{"formula": "ordered Ge₀.₆₂₅Sn₀.₃₇₅", "sg": "P4̄m2", "xc": "PET-OMat-S (machine-learned potential)", "volume [Å³/atom]": 29}